Task: estimate the r2SCAN meta-GGA result for wurtzite-structure AlN containing 12.5 at.% zinc and 12.5 at.% titanium relative to total cations (zero pressure, single Al36Zn6Ti6N48 SQS realization, lowest switching path found with all atoms free to move independently, 48 f.u.) (remark: not checked against measurements).
Answer: switching barrier 74.5 meV per formula unit

Q: What does DFT (PBEsol) give for (Zn, La) co-substituted perovskite SrTiO3 (1 Zn on Ti sites and 2 La on Sr sites per 4 formula units) (lowest-energy config. found, stress = 0, SG P1, pseudocubic a ≤ b ≤ c) (remark: the same calculation in r2SCAN+rVV10 missed its lab check; the cell is polar, so this may be a frozen ferroelectric's response; omits the quantum motion that keeps real SrTiO3 non-polar)?
A: The soft-mode frequency along a is 88 cm-1, the soft-mode frequency along b is 140 cm-1, the soft-mode frequency along c is 142 cm-1, the soft-mode share of the ionic permittivity along a is 0.70, the soft-mode share of the ionic permittivity along b is 0.11 and the soft-mode share of the ionic permittivity along c is 0.33.

Task: estimate the DFT (PBEsol) result for Si/C co-substituted wurtzite Al0.75Sc0.25N (8.33% of cation sites Si, 8.33% of anion sites C) (0 GPa, Al32Sc12Si4C4N44 quasirandom supercell, single configuration) (remark: the same calculation in r2SCAN+rVV10 missed its lab check).
Answer: electromechanical coupling kt² 19.6 %

Q: What does r2SCAN meta-GGA give for the Ga_{i}–B_{Ga} complex in alpha-GaN (charge +1, atom: Ga with 1 B at 1.93 Å and 3 N at 1.93 Å, 1.9 Å from the defect)?
A: The Bader charge of Ga (ground state) is 1.43 e and the change in the Bader charge of Ga (from the perfect crystal) is -0.18 e.

Task: estimate the r²SCAN with semicore states result for an In atom (bonded to 6 O at 2.11 to 2.42 Å) in amorphous 4:2:3 indium-gallium-zinc oxide (pristine structure from quench run 4) (remark: such values missed their lab check, which had only other elements; a learned potential made the glass).
Answer: quadrupole coupling C_Q of ¹¹⁵In 284 MHz

Task: estimate the r²SCAN+rVV10 result for one Ar atom in H-free amorphous silicon oxycarbide with 9 at.% C (Si42C10O64 model) (remark: not checked against measurements; the glass is a bond-switching model; in some cells the top is approximate, as no saddle converged).
Answer: barrier to permeation (highest point of the easiest path through the glass, relative to the free gas, median over 5 cells) 0.90 eV, barrier to permeation with zero-point energy (highest point of the easiest path through the glass, relative to the free gas, median over 5 cells) 0.93 eV, barrier to diffusion (highest point of the easiest path through the glass, relative to the lowest site, median over 5 cells) 1.17 eV and barrier to diffusion with zero-point energy (highest point of the easiest path through the glass, relative to the lowest site, median over 5 cells) 1.19 eV

Q: What does PBEsol + transition-state theory with r²SCAN vibrations give for V_{Au} in AuAl (P2_1/m) (lattice parameter β = 92 deg) (remark: the same calculation in r2SCAN missed its lab check on diffusion in compounds; a lower path may exist)?
A: The log10 of the defect's own diffusion coefficient in cm²/s at 300 °C (along b) is -9.7.

Task: estimate the HSE06 on r²SCAN geometries (VASP) result for Sn solute atom at an In lattice site, coherent TB on (111), in InP (F-43m) (rotation twin, q = +1) (remark: not checked against measurements; uncertain by about 0.005 eV from the potential step across the fault).
Answer: segregation energy (on the site nearest the fault plane, negative if bound, from the side of the polar fault on which the guest's energy is lower) 0.017 eV and segregation energy (on the lowest site near the fault, negative if bound, from the side of the polar fault on which the guest's energy is lower) -0.002 eV

Task: estimate the r2SCAN meta-GGA result for Si on Ga's site next to Zn on Ga's site in InGaZnO4 (P2/m) (Ga and Zn ordered in rows, charge 0, C1 symmetry, local vibrational mode: the 4th highest of 4).
Answer: share of the mode's kinetic energy (on the defect's Si) 0.28, share of the mode's kinetic energy (on an O 1.67 Å from the defect's Si) 0.27, share of the mode's kinetic energy (on an O 1.68 Å from the defect's Si) 0.21, share of the mode's kinetic energy (on an O 1.64 Å from the defect's Si) 0.09 and share of the mode's kinetic energy (on an O 1.63 Å from the defect's Si) 0.07

Task: estimate the harmonic transition-state theory on rev-vdW-DF2 result for the reaction Mo(C6H6)2* + O* → Mo(C6H6)* + cyclo[CH(O)CHCHCHCHCH]* on Mo(321) (remark: this method missed its lab check on barriers; a much lower path may exist; only an estimate, as no saddle converged).
Answer: log10 of the forward rate constant in s⁻¹ (200 °C, per site at unit coverages) -7.8, log10 of the forward rate constant in s⁻¹ (300 °C, per site at unit coverages) -4.1, log10 of the forward rate constant in s⁻¹ (400 °C, per site at unit coverages) -1.5 and log10 of the backward rate constant in s⁻¹ (300 °C, per site at unit coverages) 0.2

Q: What does ωB97M-V/SMD//B3LYP-D4 give for the second transition state for Si–Ge bond cleavage in Si(GeH3)(OH)2-GeH3 (SiGe cluster model) by NH3 in aqueous solution (3 further explicit waters, etchant at 1 mol/L, associative path; at this point: Si-Ge breaks) (remark: the vibrations don't confirm a saddle)?
A: The Si-Ge Wiberg bond order (bond to the leaving group) is 0.14, the intrinsic atomic orbital charge on the central Si is 1.47 e and the intrinsic atomic orbital charge on the leaving Ge is -0.36 e.

Task: estimate the r2SCAN meta-GGA result for Li2RhAl (F-43m) (relaxed using the r2SCAN functional).
Answer: ballistic conductance per area (across the (001) plane) 0.806 ×10¹⁵ S/m², ballistic conductance per area (across the (110) plane) 0.760 ×10¹⁵ S/m² and ballistic conductance per area (across the (111) plane) 0.767 ×10¹⁵ S/m²

Task: estimate the optB88-vdW//rev-vdW-DF2 result for the reaction of adsorbed hfac with adsorbed H2O2 to give adsorbed Hhfac and adsorbed OOH on Rh(111) (Hhfac: hexafluoroacetylacetone (enol), hfac: hexafluoroacetylacetonate) (remark: not checked against measurements; a bond is so stretched that an adsorbate may be little more than its pieces).
Answer: reaction energy (each species adsorbed separately) -0.18 eV

Q: What does HSE06+rVV10 on r²SCAN+rVV10 geometries give for one Ni atom on defect-free freestanding single-layer 1H-MoTe2 (adatom at its adsorption site, supercell with 63 sheet atoms)?
A: The highest filled level relative to the vacuum (on the atom's side) is -5.25 eV and the lowest empty level relative to the vacuum (on the atom's side) is -3.89 eV.

Q: What does RPBE ΔSCF on r²SCAN+rVV10 geometries give for a surface Ni atom (bonded to 6 Al and 4 Ni, and to C of the adsorbate; level with the adsorbate-free surface's top heavy atom; Ni-Al 2.47 to 2.56 Å, Ni-Ni 2.83 to 2.92 Å, Ni-adsorbate C 1.94 Å) beside reacted W(CO)6 (split into C5O5W (on Al and Ni) and CO (on Ni)) on clean NiAl(110) (1.08 nm⁻² coverage) (remark: its lab check passed, but had no case like this; other products may be lower)?
A: The core-level Ni 2p3/2 binding energy (from the Fermi level, calibrated to one measured line) is 853.19 eV and the core-level Ni 2p3/2 binding-energy shift (relative to the substrate's own line) is 0.31 eV.

Task: estimate the DFT (PBEsol) result for rock-salt AlN co-doped with 4.17 at.% Mg and 4.17 at.% Si (cation basis) (0 GPa, Al44Mg2Si2N48 quasirandom supercell, single configuration) (remark: the same calculation in r2SCAN+rVV10 missed its lab check).
Answer: energy relative to the wurtzite phase 222.3 meV per formula unit